Simulation summary

Crystal; Symmetry; Case; Method; Remark; Result
wurtzite ZnO alloyed with Na and In at 25% and 25% of the cation sites, respectively; -; stress-free, one quasi-random Zn24Na12In12O48 cell; r²SCAN; "not checked against measurements; functionals disagree widely"; thickness-extensional coupling factor squared, k_t² 46.9 %
neutral aqueous hydrolysis of Si(GeH3)(SiH3)(OH)–GeH3 (a cluster mimicking SiGe) at the Si–Ge bond; -; 3 further explicit waters, in pure water, direct path with no adduct; r2SCAN-D4/SMD//B3LYP-D4; this method missed its lab check; "relative Gibbs energy of the pre-reactive complex (25 °C, separated reactants as zero) 10.0 kJ mol⁻¹; Gibbs energy of the first transition state relative to the separated reactants (Si-O forms, Si-Ge breaks and 2 H transfers, 25 °C) 77.3 kJ/mol; Gibbs free energy change from the separated reactants to the bond-cleaved intermediate bearing a new group on the central atom at 25 °C 62.3 kJ mol⁻¹; free energy of the second transition state (2 hydrogen transfers) with respect to the isolated reactants at 25 °C 56.2 kJ mol⁻¹; free energy of the product complex with respect to the isolated reactants at 25 °C -55.7 kJ mol⁻¹"
amorphous In-Ga oxide (In:Ga = 1:2); -; "Ga atom (bonded to 4 O; to 5 O without the defect; 2.81 Å from the defect) at interstitial H (charge -1; as a hydroxyl; nearest metals Ga at 2.4 Å, In at 2.7 Å, Ga at 2.8 Å, Ga at 3.1 Å and Ga at 3.2 Å)"; r²SCAN; "such values missed their lab check; a learned potential made the glass; metals trap two of the electrons, and in HSE06 such forms are almost never as stable as charge +1; includes a lasting rearrangement of the glass"; "gallium-71 quadrupolar coupling C_Q 13.8 MHz; asymmetry parameter η of the electric field gradient tensor 0.73"
ruthenium oxide (RuO2); P4_2/mnm, no. 136; one F atom captured by the O monovacancy; r2SCAN+rVV10 on rescaled r2SCAN geometries; "not checked against measurements; run without spin, though r2SCAN would give the crystal moments"; "log₁₀ cv for 50% F trapping at 100 °C (cv in vacancies per host atom) -86.1; log₁₀ cv for 50% F trapping at 400 °C (cv in vacancies per host atom) -47.5; log₁₀ cv for 50% F trapping at 800 °C (cv in vacancies per host atom) -29.6"
interstitial W in a-SiCN:H with 39 at.% H; -; charge 0, mean over cells; DD-PBE0 on r2SCAN geometries; "not checked against measurements; the glass is a bond-switching model; an electronic state is unsure; a saddle is unconfirmed; a lower path may be missing"; migration energy barrier to a distance of 10 Å, referenced to the lowest site 6.87 eV
single W adatom on a 1-ML pseudomorphic Pt overlayer on Ir(111); -; -; transition-state theory on PBEsol; "not checked against measurements; the added element's arrangement is assumed; the prefactor is assumed, and may be tenfold off"; "surface-diffusion hop rate per path, lowest-barrier direction, 25 °C 6.4e+06 s⁻¹; surface-diffusion hop rate per path, lowest-barrier direction, 100 °C 1.3e+08 s⁻¹; surface-diffusion hop rate per path, lowest-barrier direction, 250 °C 4.2e+09 s⁻¹; surface-diffusion hop rate per path, lowest-barrier direction, 400 °C 3.1e+10 s⁻¹"
an extra Ir atom in hydrogenated amorphous silicon, with 10% H; -; charge -1, Fermi level at mid-gap, mean over cells' lowest sites; PBEsol on r2SCAN geometries; "not checked against measurements; a learned potential made the glass; the glass settled further in some cells"; "heat of solution relative to bulk Ir -1.09 eV; solution energy referenced to the isolated Ir atom -9.46 eV"
amorphous indium-gallium oxide (3:1 In:Ga); -; "O atom (bonded to 2 In and 1 Ga; 2.80 Å from the defect) at an O vacancy holding two H (charge +2; as one H on metal and a hydroxyl; the missing O was bonded to 2 In and 2 Ga; nearest metals Ga at 1.8 Å, In at 2.4 Å, Ga at 2.4 Å, In at 2.4 Å and Ga at 3.4 Å)"; r²SCAN; "not checked against measurements; a learned potential made the glass; without the cell's charged background, about 0.2 eV higher per unit of positive charge; with the core hole its sign may differ"; "initial-state contribution to the O 1s binding energy shift from the average over O atoms in the defect-free film 0.01 eV; O 1s BE shift (initial state only, same atom, defective minus pristine) 0.10 eV"
V_O in a-In-Mg-O (In:Mg = 5:1); -; mean over sites, Fermi level at the conduction band minimum, against ½O2; HSE; "a learned potential made the glass; not checked against measurements"; formation energy of the defect in the +2 charge state 2.18 eV
Ga substituting for Si near the a-SiO2/a-InGaZnO4 interface; -; 0.1 Å into the amorphous SiO2 from interface 1, at a site bonded to 4 O; HSE; "one site in one model; involves a charge at which the stack's own anions bond to each other; not converged with the cell's size; this method missed its lab check"; effective correlation energy U (negative for negative-U behavior), charge state 0 0.91 eV
HNMe2 adsorbed on diamond(111), with one H on each top C atom; -; coverage 1.14 per nm², intact; r2SCAN+rVV10; -; "total Bader charge summed over the adsorbate atoms, net of nuclear charge 0.00 e; ΔE_vac on adsorption -0.43 eV"
bare (001) surface of monoclinic HfO2; -; etch step PF3(g) → F (on 2 Hf) + PF2 (on 1 Hf and 1 O), with the surface's Hf-O parted (PF3 breaking its P-F bond), 1.06 nm² cell; r2SCAN+rVV10; "not checked against measurements; the surface is metastable, as it has a lower form"; "ΔE‡ relative to the adsorbed state 0.04 eV; transition-state energy relative to the separated reactants -0.83 eV; activation barrier in the reverse direction 2.43 eV; overall barrier (largest rise from any state to a later one) 0.04 eV"
unmodified palladium (111); -; ordered monolayer of the carboxylic acid C7H6O2 (R-COOH → RCOO* + ½ H2, R = phenyl), 5.09 molecules per nm², 2 per cell; BEEF-vdW on rev-vdW-DF2 geometries; "not checked against measurements; r2SCAN+rVV10's magnetism here may be an artefact"; Φ_bare 5.48 eV
O interstitial in amorphous Ga-Zn-O (Ga:Zn = 1:2); -; at a site where it rests at charge 0 as a peroxide ion, with O bonded to Ga at 1.94 Å, Ga at 1.94 Å, and O bonded to Zn at 2.05 Å, Zn at 2.06 Å, Fermi level at the conduction band minimum, against ½O2; HISS; "a learned potential made the glass; not checked against measurements, and a related check on crystals missed; a single hole may be bound too weakly; one site in one model"; formation energy of the defect in the -1 charge state -0.55 eV
Si dangling bond (backed by three Si) with added S near the interface of SiO2 on Si0.75Ge0.25(001) strained to Si; -; 0.8 Å into the Si0.75Ge0.25 from interface 2; HISS; "one site in one model; a lower structure may be missing; the passivant also bonds to other atoms; the defect moves or rebonds away from this site; its depth differs with its charge; the same calculation in HSE06 missed its lab check"; Et − Ev (+1/-1), Si0.75Ge0.25 0.99 eV
reaction Rh(acac)(cod)* → Rh(cyclo[CCH2CH2CHCHCH2CH2CH])(acac)* + H* on Rh(211) precovered with 7.9 NH per nm²; -; 1.78 nm² cell, acac: acetylacetonate, cod: 1,5-cyclooctadiene; harmonic transition-state theory on RPBE//rev-vdW-DF2; "the surface itself rearranges; the layer rearranges into a higher form than its reference, and a lower one may exist; may be too fast, as any rise to the separated fragments isn't counted; the reactant is unbound in this method, so this means little"; "log10 of the forward rate constant in s⁻¹ at 200 °C -7.8; log10 of the forward rate constant in s⁻¹ at 300 °C -4.2; log10 of the forward rate constant in s⁻¹ at 400 °C -1.7"
amorphous In-Zn oxide (In:Zn = 5:1); -; "O atom (bonded to 3 In and 1 Zn; 2.65 Å from the defect) at an O vacancy with one H 2.8 Å away (charge -1; as H on metal; the missing O was bonded to 2 In and 1 Zn; the metals nearest to the vacant site are In at 1.8 Å, Zn at 1.9 Å, In at 2.5 Å, Zn at 2.7 Å and In at 3.6 Å)"; HSE06 on r2SCAN geometries; "such values missed their lab check; a learned potential made the glass; it may ionize in a larger cell; metals trap two of the electrons, and in HSE06 such forms are almost never as stable as charge +1"; C_Q (e²qQ/h) of ¹⁷O 1.54 MHz
gas-phase dissociation S(NHMe)(NEtMe) → S(NEtMe) + NHMe; -; -; PBE0-D3(BJ)//ωB97X-D3(BJ); not checked against measurements; D_0 2.16 eV
non-crystalline In–Ga–Zn oxide with [In]:[Ga]:[Zn] = 3:2:1; -; "O atom (neighbours Ga at 1.86 Å (which has 4 O), In at 2.16 Å (5 O), In at 2.46 Å (6 O); 2.06 Å from the defect) at an O vacancy (charge +2; the missing O was bonded to 2 In and 1 Ga; nearest metals Ga at 2.1 Å, In at 2.4 Å, In at 2.4 Å, In at 3.5 Å and Ga at 3.7 Å), 1 eV broadening, energy scale calibrated to ZnO's measured peak"; r2SCAN with a full core hole; "such values missed their lab check; a learned potential made the glass"; "oxygen K-edge photoabsorption onset (defined by σ reaching 0.25 Mb) 531.19 eV; normalized first moment of the O K-edge XAS spectrum over 528–548 eV 538.29 eV; oxygen K-shell absorption peak energy Ep (only peak) 533.3 eV"
Nb substituting for Hf near the a-HfO2/a-SiO2 interface; -; 0.2 Å into the amorphous HfO2 from interface 2, at a site bonded to 7 O; HSE; "one site in one model; this method missed its lab check"; "(+1/0) charge transition level above the a-HfO2 VBM 3.12 eV; separation between the amorphous HfO2 conduction-band edge and the +1/0 trap level, EC − Et 2.44 eV; (+1/0) charge transition level above the a-SiO2 VBM 3.58 eV; separation between the amorphous SiO2 conduction-band edge and the +1/0 trap level, EC − Et 3.89 eV"
non-crystalline In–Ga–Zn oxide with [In]:[Ga]:[Zn] = 1:4:1; -; "Zn atom (bonded to 3 O; to 4 O without the defect; 1.92 Å from the defect) at an O vacancy (charge 0; the missing O was bonded to 1 Ga and 2 Zn; nearest metals Zn at 1.5 Å, Ga at 1.7 Å, Zn at 1.9 Å, Ga at 3.2 Å and In at 3.6 Å)"; r²SCAN; "such values missed their lab check; a learned potential made the glass; includes a lasting rearrangement of the glass; the sign means little, as η is near 1"; "zinc-67 quadrupolar coupling C_Q -29.3 MHz; asymmetry parameter η of the electric field gradient tensor 0.91"
Ti2CN; I4_1/amd, no. 141; carbon-site iron, an ordered alloy; RPBE on r2SCAN geometries; not checked against measurements; Fe impurity formation energy, referenced to bulk Fe and diamond 5.05 eV
CHC adsorbed on Al/Ir-terminated IrAl(110) precovered with 15.6 Al per nm²; -; 1.02 nm² cell; rev-vdW-DF2; -; "change in surface work function after adsorption -0.14 eV; highest harmonic vibrational frequency of the adsorbate 2951 cm⁻¹"
non-crystalline In–Ga–Zn oxide with [In]:[Ga]:[Zn] = 4:1:1; -; "H atom (neighbours Ga at 1.60 Å (which has 3 O), Zn at 1.84 Å (4 O); nearest O at 2.45 and 2.48 Å) at interstitial H (charge -1; as H on metal; nearest metals Ga at 1.6 Å, Zn at 1.8 Å, In at 2.5 Å, Zn at 2.7 Å and Ga at 3.1 Å)"; LAK on r2SCAN geometries; "such values missed their lab check, which had only other elements; a learned potential made the glass; usually not the lowest form at this charge; includes a lasting rearrangement of the glass"; "C_Q(²H) 0.082 MHz; asymmetry parameter η of the electric field gradient tensor 0.23"